Calculated properties

When an isolated Pt adatom at a close-packed step edge of Ag(100) is calculated with r2SCAN+rVV10 (remark: this method missed its lab check on metal adatoms; one such structure, met by chance), the adsorption energy from the free atom, once it has entered or rearranged the surface is -5.583 eV.
When a single W adatom on the Al_0.75Pt_0.25 top layer of Al(111) is calculated with r2SCAN+rVV10 (remark: this method missed its lab check on metal adatoms; the added element's arrangement is assumed; one such structure, met by chance), the adsorption energy from the free atom, once it has entered or rearranged the surface is -7.856 eV.
When atomic Al on a single PtS2 sheet (1T polytype, isolated adatom) is calculated with r2SCAN+rVV10 (remark: this method missed its lab check on metal adatoms; one such structure, met by chance), the adsorption energy from the free atom, once it has entered or rearranged the surface is -4.608 eV.
We ran PBEsol on a single W adatom on the Cu_0.75Co_0.25 top layer of Cu(100) (remark: the same calculation in r2SCAN+rVV10 missed its lab check on metal adatoms; a lower site may have been missed; functionals disagree on its spin; the added element's arrangement is assumed; one such structure, met by chance) and found that its adsorption energy from the free atom, once it has entered or rearranged the surface is -7.018 eV.
We ran r2SCAN+rVV10 on a lone Ti adatom on stepped Au(111) at the B step (triangular microfacet) (remark: this method missed its lab check on metal adatoms; a lower site may have been missed; one such structure, met by chance) and found that its adsorption energy from the free atom, once it has entered or rearranged the surface is -5.185 eV.
We ran r2SCAN+rVV10 on a single Ni adatom on one-layer MoTe2 (remark: this method missed its lab check on metal adatoms; one such structure, met by chance) and found that its adsorption energy from the free atom, once it has entered or rearranged the surface is -3.941 eV.
When Mn/InP(110) (single adatom, bare surface) is calculated with r2SCAN+rVV10 (remark: this method missed its lab check on metal adatoms; one such structure, met by chance), the adsorption energy from the free atom, once it has entered or rearranged the surface is -3.032 eV.